{"compound": "Mn3GaC2", "space_group": "P6_3/mmc", "method": "r²SCAN", "average Mn Bader charge [e]": 0.98, "average Ga Bader charge [e]": -0.26, "average C Bader charge [e]": -1.34}
{"compound": "PdAu2Al2", "space_group": "Cmc21", "method": "r²SCAN", "average Pd Bader charge [e]": -0.97, "average Au Bader charge [e]": -1.38, "average Al Bader charge [e]": 1.87}
{"compound": "C26H24Cl2FeN8O10S2", "space_group": "P-1", "method": "r²SCAN+rVV10", "average Cl Bader charge [e]": 3.29}
{"compound": "Ca2InSn3", "space_group": "Cmmm", "method": "r²SCAN", "average Ca Bader charge [e]": 1.31, "average In Bader charge [e]": -0.17, "average Sn Bader charge [e]": -0.82}
{"compound": "RbBiPo2", "space_group": "R-3m", "method": "r²SCAN+rVV10", "average Rb Bader charge [e]": 0.75, "average Bi Bader charge [e]": 0.70, "average Po Bader charge [e]": -0.73}
{"compound": "TaPt12Sn3", "space_group": "P4/mmm", "method": "r²SCAN", "average Ta Bader charge [e]": 1.91, "average Pt Bader charge [e]": -0.46, "average Sn Bader charge [e]": 1.20}
{"compound": "Ba2NiPtN", "space_group": "P4/mmm", "method": "r²SCAN", "average Ba Bader charge [e]": 1.28, "average Ni Bader charge [e]": 0.16, "average Pt Bader charge [e]": -1.32, "average N Bader charge [e]": -1.40}
{"compound": "Rb2MnZr3S8", "space_group": "R3m", "method": "r²SCAN+rVV10", "average Rb Bader charge [e]": 0.85, "average Mn Bader charge [e]": 1.29, "average Zr Bader charge [e]": 2.21, "average S Bader charge [e]": -1.20}
{"compound": "PdSnSe", "space_group": "Pca2_1", "method": "r²SCAN", "average Pd Bader charge [e]": -0.31, "average Sn Bader charge [e]": 0.83, "average Se Bader charge [e]": -0.51}
{"compound": "MoFe2Ge3", "space_group": "Pmc2_1", "method": "r²SCAN", "average Mo Bader charge [e]": 0.41, "average Fe Bader charge [e]": 0.20, "average Ge Bader charge [e]": -0.27}
{"compound": "Ca2Ni12Si7", "space_group": "P-6", "method": "r²SCAN", "average Ca Bader charge [e]": 1.35, "average Ni Bader charge [e]": -0.37, "average Si Bader charge [e]": 0.25}
{"compound": "Cs3Cu2Br5", "space_group": "Pnma", "method": "r²SCAN+rVV10", "average Cs Bader charge [e]": 0.84, "average Cu Bader charge [e]": 0.46, "average Br Bader charge [e]": -0.69}
{"compound": "Cs3BiSc2Te6", "space_group": "C2/m", "method": "r²SCAN+rVV10", "average Cs Bader charge [e]": 0.75, "average Bi Bader charge [e]": 0.90, "average Sc Bader charge [e]": 1.73, "average Te Bader charge [e]": -1.10}
{"compound": "HfZr2Si2", "space_group": "P4/mbm", "method": "r²SCAN", "average Hf Bader charge [e]": 0.86, "average Zr Bader charge [e]": 1.25, "average Si Bader charge [e]": -1.67}
{"compound": "NbFe2Pt", "space_group": "P4/mmm", "method": "r²SCAN", "average Nb Bader charge [e]": 1.22, "average Fe Bader charge [e]": 0.09, "average Pt Bader charge [e]": -1.39}
{"compound": "RhAu8", "space_group": "I4/mmm", "method": "r²SCAN", "average Rh Bader charge [e]": 0.13, "average Au Bader charge [e]": -0.02}
{"compound": "Na6Be2O5", "space_group": "P4_2/mnm", "method": "r²SCAN", "average Na Bader charge [e]": 0.85, "average Be Bader charge [e]": 1.73, "average O Bader charge [e]": -1.71}
{"compound": "C13H12Cl3N3Zn", "space_group": "P-1", "method": "r²SCAN+rVV10", "average N Bader charge [e]": -1.29, "average H Bader charge [e]": 0.25, "average Zn Bader charge [e]": 1.17, "average C Bader charge [e]": 0.14, "average Cl Bader charge [e]": -0.69}
{"compound": "YPtGa4", "space_group": "P-1", "method": "r²SCAN", "average Y Bader charge [e]": 1.61, "average Pt Bader charge [e]": -1.37, "average Ga Bader charge [e]": -0.06}
{"compound": "Fr2Pb2S3", "space_group": "I2_13", "method": "r²SCAN+rVV10", "average Fr Bader charge [e]": 0.80, "average Pb Bader charge [e]": 0.86, "average S Bader charge [e]": -1.11}
{"compound": "Zr3C2", "space_group": "C2/m", "method": "r²SCAN", "average Zr Bader charge [e]": 1.48, "average C Bader charge [e]": -2.22}
{"compound": "Sc(OH)I2·5H2O", "space_group": "P-1", "method": "r²SCAN+rVV10", "average Sc Bader charge [e]": 2.21, "average O Bader charge [e]": -1.25, "average H Bader charge [e]": 0.60, "average I Bader charge [e]": -0.67}
{"compound": "WMo3Te2Se6", "space_group": "P-6m2", "method": "r²SCAN+rVV10", "average W Bader charge [e]": 0.67, "average Mo Bader charge [e]": 1.08, "average Te Bader charge [e]": -0.32, "average Se Bader charge [e]": -0.55}
{"compound": "Li3Np2TiS6", "space_group": "C2/m", "method": "r²SCAN", "average Li Bader charge [e]": 0.91, "average Np Bader charge [e]": 1.86, "average Ti Bader charge [e]": 1.69, "average S Bader charge [e]": -1.36}
{"compound": "K2TlF3", "space_group": "C2/m", "method": "r²SCAN", "average K Bader charge [e]": 0.87, "average Tl Bader charge [e]": 0.81, "average F Bader charge [e]": -0.85}
{"compound": "ScCoSi", "space_group": "Pnma", "method": "r²SCAN", "average Sc Bader charge [e]": 1.56, "average Co Bader charge [e]": -0.86, "average Si Bader charge [e]": -0.70}
{"compound": "Na3B20", "space_group": "Cmmm", "method": "r²SCAN", "average Na Bader charge [e]": 0.88, "average B Bader charge [e]": -0.13}
{"compound": "LaMg2GaGe", "space_group": "I4mm", "method": "r²SCAN", "average La Bader charge [e]": 1.40, "average Mg Bader charge [e]": 1.45, "average Ga Bader charge [e]": -2.11, "average Ge Bader charge [e]": -2.20}
{"compound": "La4O3N2", "space_group": "C2/m", "method": "r²SCAN", "average La Bader charge [e]": 1.93, "average O Bader charge [e]": -1.43, "average N Bader charge [e]": -1.72}
{"compound": "PrCdAsO", "space_group": "P4/nmm", "method": "r²SCAN", "average Pr Bader charge [e]": 2.10, "average Cd Bader charge [e]": 0.42, "average As Bader charge [e]": -1.12, "average O Bader charge [e]": -1.40}
{"compound": "Mg8PdAu2", "space_group": "Immm", "method": "r²SCAN", "average Mg Bader charge [e]": 1.45, "average Pd Bader charge [e]": -4.18, "average Au Bader charge [e]": -3.73}
{"compound": "CH7F5N6O2S", "space_group": "P-1", "method": "r²SCAN+rVV10", "average C Bader charge [e]": 1.84, "average H Bader charge [e]": 0.47, "average O Bader charge [e]": -0.57, "average N Bader charge [e]": -0.70, "average S Bader charge [e]": 3.61, "average F Bader charge [e]": -0.69}